Calculated properties

Calculations on the sulfur-tungsten pair (S_O–W_Hf) in monoclinic HfO2 [No. 14] (charge +1, spin 1/2, on the O site with 4 Hf at a mean 2.20 Å, about C1 symmetry, nucleus: S with 1 W at 2.27 Å and 3 Hf at 2.44 to 2.50 Å, part of the defect, 2.27 Å from the atom with the most spin) with DD-PBE0 on HSE06 geometries yield a quadrupole coupling constant (QCC) eQV_zz/h for sulfur-33 of -9.47 MHz and a net unpaired spin inside the atomic Voronoi polyhedron of 0.034 electrons.
Calculations on perovskite CaTiO3 with 4 Bi for Ca and 4 Sc for Ti in 8 formula units (one quasi-random cell, stress-free, space group Cc, pseudocubic axes a ≤ b ≤ c) with DFT-LDA (remark: the same calculation in PBEsol on the r2SCAN+rVV10 structure missed its lab check) yield an ε∞ along a of 5.94, a high-frequency dielectric constant along b of 5.94 and an optical permittivity ε∞ along c of 5.94.
Calculations on the reaction C2H4(g) → C2H4* (addition to dangling bonds; one C atom bonds to each site) at two top atoms that face each other across a trough (bare Ge and bare Ge) on otherwise H-terminated Ge(110) (in-plane supercell area 1.36 nm²) with transition-state theory on RPBE//r²SCAN+rVV10 (remark: r2SCAN+rVV10 missed its lab check on barriers) yield a log10(rate/s⁻¹) per free site from the gas at 1 Torr, 300 °C of 0.2, a log10(rate/s⁻¹) per free site from the gas at 1 Torr, 400 °C of 0.5 and a log10(rate/s⁻¹) per free site from the gas at 1 Torr, 500 °C of 0.7.
With r2SCAN meta-GGA, we obtain for an O atom (bonded to 3 In; 2.77 Å from the defect) at an O vacancy (charge +2; the missing O was bonded to 2 In, 1 Ga and 1 Zn; nearest metals In at 2.5 Å, Zn at 2.5 Å, In at 2.6 Å, Ga at 3.1 Å and Ga at 3.1 Å) in amorphous multicomponent oxide with In, Ga and Zn cations in a mole ratio of 3:2:1 (remark: such values missed their lab check; a learned potential made the glass) a ¹⁷O QCC (C_Q) of 5.31 MHz and a quadrupolar asymmetry parameter ηQ of 0.43.
With r²SCAN+rVV10 on r²SCAN geometries, we obtain for cleavage along a (100) plane doped with Sb at Si sites in Si [No. 227] (Γ_Sb = 1.69 nm⁻² (1 per 4 primitive 2D cells), cell charge q = 0, cleaved between atomic planes spaced by 1.36 Å) (remark: not checked against measurements) a change in relaxed cleavage energy per antimony atom (energy of segregation from the crystal to the cleaved surface, negative means embrittlement) of -2.03 eV, a relative change in relaxed work of separation with respect to the pure crystal of -17.1 % and an ideal work of separation to form two relaxed surfaces of 2.65 J m⁻².
Calculations on interstitial H near the interface of orthorhombic HfO2(100) on amorphous SiO2 (1.8 Å into the amorphous SiO2 from interface 1, bonded to 1 O at charge +1, bonded to 1 Si at charge -1, Fermi level at the VBM of orthorhombic HfO2, against H2 molecules) with HISS (remark: one site in one model; the H stays a proton, with its electrons on the stack's own atoms; not checked against measurements) yield an E_form(q = 0) of 1.78 eV.
Calculations on In2O3 (Ia-3) with F on 1.04% of the O sites (4.8×10²⁰ cm⁻³) (periodic array of neutral dopants, at the undoped r2SCAN lattice, no spin-orbit coupling) with r2SCAN meta-GGA (remark: not checked against measurements) yield a Fermi level position with respect to the conduction band edge (EF − Ec) of 0.843 eV.
Calculations on the aluminum-manganese pair (Al_Ga–Mn_Ga) in GaN (gallium nitride) (charge -1, spin 5/2, about C1 symmetry, nucleus: Mn with 4 N at 2.07 to 2.08 Å, part of the defect and with the most spin) with HSE06 hybrid DFT (remark: transition-metal guests' couplings missed their lab check; the orbital term is left out, and may be large) yield a ⁵⁵Mn A-tensor principal component (smallest in magnitude) of -108 MHz, an intermediate-magnitude principal value of the ⁵⁵Mn hyperfine tensor of -108 MHz, a ⁵⁵Mn principal hyperfine coupling constant (largest in magnitude) of -109 MHz and a core-polarisation part of the ⁵⁵Mn Fermi contact term of -224 MHz.
Calculations on an O atom (bonded to 1 In and 2 Ga at 1.83 to 2.15 Å) (the higher in coupling of 2 such) in amorphous In-Ga oxide (In:Ga = 2:1) (defect-free, quenched sample 7) with HSE06 on r²SCAN geometries (remark: such values missed their lab check; a learned potential made the glass) yield a ¹⁷O QCC (C_Q) of 5.23 MHz.
With LAK on r²SCAN geometries, we obtain for a Ga atom (bonded to 4 O; 3.43 Å from the defect) at an O vacancy (charge +2; the missing O was bonded to 2 In and 2 Ga; nearest metals Ga at 2.3 Å, In at 2.3 Å, Ga at 2.4 Å, In at 2.6 Å and Ga at 3.4 Å) in a-InGaO (In:Ga = 3:1) (remark: such values missed their lab check; a learned potential made the glass; includes a lasting rearrangement of the glass) a ⁷¹Ga quadrupolar coupling constant C_Q of 17.8 MHz.
With HISS, we obtain for a substitutional gold impurity at the zirconium site (Au_Zr) in monoclinic ZrO2 (net spin moment: 0 μB for charge +1, 1 μB for charge 0) (remark: one charge is never the lowest (negative U); the carrier changes its orbital on the way; one vibration describes it poorly; from an extrapolated curve; such barriers missed their lab check, and real ones can be far lower) an electron capture barrier from Marcus theory (initial charge state +1) of 0.01 eV.
Calculations on a Si dangling bond back-bonded to three Si atoms near the HfO2/Si(001) interface (0.7 Å into the Si from interface 2, the lower (001) face of Si against HfO2, total charge 0, reaction: Si• + HF → Si-F + H) with RPBE (remark: one path at one site in one model; a carrier stays in the bands, so the reacting atoms have another charge; not checked against measurements) yield a ΔE_rxn (separated reactants → separated products) of 0.30 eV.
Calculations on V_O in amorphous In-Zn-O (In:Zn = 1:5 at. ratio) (model 4 (150 atoms/cell)) with HISS + transition-state theory with r²SCAN prefactors (remark: a learned potential made the glass; not checked against measurements) yield a base-10 logarithm of the diffusivity prefactor D0 in cm²/s in the +2 charge state, 100–400 °C of -0.9.
Calculations on O vacancy close to the Si(110)/SiO2 interface (0.1 Å into the Si from interface 1, total charge 0, reaction: Si-Si + H2 → Si-H + H-Si) with RPBE + transition-state theory with a kT/h prefactor (remark: one path at one site in one model; not checked against measurements) yield a log10(kf/s⁻¹) with zero-point energy correction at 125 °C of -15.3, a log10(kf/s⁻¹) with zero-point energy correction at 400 °C of -3.6, a log10 k_−1 (k_−1 in s⁻¹, reverse step, ZPE-corrected) at 125 °C of -15.3 and a log10 k_−1 (k_−1 in s⁻¹, reverse step, ZPE-corrected) at 400 °C of -3.5.
Calculations on γ-InSe (R3m) with Cl on 2% of the Se sites (3.4×10²⁰ cm⁻³) (bulk layered crystal, periodic array of neutral dopants, site beside 3 In (in its layer's upper half, along z), at the undoped r2SCAN+rVV10 lattice) with r²SCAN on r²SCAN+rVV10 geometries (remark: the same calculation in HSE06 missed its lab check) yield a spin–orbit coupling (SOC) correction to the optical mass for rigid-band filling of the pure host to the same electron density of 0.0 %.
Calculations on Cl diffusion along the coincidence interface of Mo(110) with Ta-terminated WC-type TaN(0001) (matched at 15:14 surface cells, rotated by 0.4°, TaN strained by 1.4% and -0.7%) with RPBE (remark: the same calculation in r2SCAN missed its lab check; an idealized interface) yield an Ea along [-111], with any defect formation energy included of 3.07 eV, an Ea along [1-12], with any defect formation energy included of 2.89 eV, a minimum activation energy over directions, referenced to bulk diffusion of -0.10 eV and an activation energy of the triple product sδD_gb minus that of bulk diffusion (easiest direction) of -0.54 eV.
With TASK, we obtain for interstitial H near the interface of HfO2 on GaAs(110) (6.2 Å into the GaAs from interface 2, the lower (110) face of GaAs against HfO2, bonded to 1 As + 1 Ga at charge +1, bonded to 1 Ga at charge -1) (remark: one site in one model; a metastable level in HSE06; the same calculation in HSE06 missed its lab check) a 0/-1 CTL relative to the GaAs VBM of 0.20 eV.
Calculations on one Se atom on a free-standing h-BN sheet, one layer thick, with a Stone–Wales bond-rotation defect (the relaxed defect's two sides differ, and one is called the upper, at its deepest site) with r²SCAN+rVV10 (remark: bonds of the sheet break open; new bonds form within the sheet; a lower site may be missing; the atom heals the defect) yield a signed height above the sheet's mid-plane of -2.16 angstrom, a Bader charge q on the Se atom of -0.20 e, a m_Se within the PAW augmentation sphere of 0.00 μB, a minimum Se(guest)–N(sheet) distance of 2.04 angstrom, a maximum atomic displacement in the sheet of 1.06 angstrom and a net spin magnetic moment μs of 0.00 μB.
With DFT (PBEsol), we obtain for the band of the bend of OH bonded to Si (mixed with the Si-O stretch of OH bonded to Si; motion of the slab's own bonds; 5 modes per cell) at the reacting site after the step O-SiMe3* + Si2Cl6 → O-Si(SiCl3)Cl2* + SiMe3Cl (earlier: SiMe3(NMe2) binds at O-H and loses NMe2 as HNMe2; SiCl3 = trichlorosilyl) on alpha-cristobalite SiO2 (101) surface carrying 4.9 × 10¹⁴ single silanols/cm² (1.6 nm² per periodic cell) (remark: not checked against measurements; the product may have lower forms) an absolute IR intensity A per cell (E-field perpendicular to the surface) of 290 km/mol.
With r2SCAN meta-GGA, we obtain for substitutional Mg at the Σ5(310)[001] symmetric tilt grain boundary in fcc Cu (1 Mg per 0.20 nm² of GB, tension ⊥ GB, 0 K, fixed lateral cell, 40-site bicrystal, min. lateral size 3.6 Å, GB–GB distance 12 Å) (remark: not checked against measurements; usually a few % past an instability) a theoretical tensile strength (peak normal stress) of 15.8 GPa.
Calculations on Sc on Si's site at the Si core of the 30° Shockley partial in SiC [F-43m] (Burgers vector 1/6⟨112⟩, line along ⟨110⟩, glide plane (111), core structure: glide set, with its core atoms paired along the line, one defect per 12.3 Å of line) with r2SCAN meta-GGA yield a distance between Sc and its closest neighboring atom at the core, charge +1 of 2.07 angstrom, a Löwdin atomic charge of Sc at the dislocation core (defect charge state +1) of 0.98 e, a lowest-energy site to core center distance (q = +1) of 0.6 angstrom and a ΔV/V (Voronoi) of its most favorable site in the clean core (q = +1) of 11.1 %.
With r²SCAN-D4/SMD//B3LYP-D4, we obtain for aqueous-phase scission of the titanium–oxygen bond in Ti(OH)F2-OTi(OH)3 (a molecular model for TiO2) by the OH⁻ ion (extra explicit H2O: 3, etchant: 1 mol/L, reaction type: hydrolysis) (remark: this method missed its lab check; the change with temperature is unreliable; the metal has fewer neighbors than in many solids, so may react far more easily than its film; the metal may hold too few waters; ωB97M-V's barriers on metals are below measured ones; forms with a further bridge, which can be much lower, were left out) a log10(k_Eyring/s⁻¹) per bond at 80 °C with 1 mol/L etchant of 6.3.
With RPBE//rev-vdW-DF2, we obtain for the fragmentation of surface-bound Mo(CO)6 into surface-bound Mo(CO)5 and CO on the (110) face of molybdenum initially covered by 9.1 CO/nm² (slab cell with a surface area of 1.75 nm²) (remark: any barrier to entering the layer is left out) a transition-state energy referenced to the vapour-phase reactant of 1.46 eV.
With rev-vdW-DF2, we obtain for the band of the antisymmetric deformation of CH3 bonded to Si (mixed with the umbrella of CH3 bonded to N; 6 modes per cell) at the reacting site after the step SiMe3(NMe2) → SiMe3* + NMe2* on bare (010) facet of β-phase Ga2O3 (1.4 nm² per periodic cell) (remark: such values missed their lab check in r2SCAN+rVV10; the product may have lower forms) an intensity-weighted mean harmonic frequency of 1414 1/cm.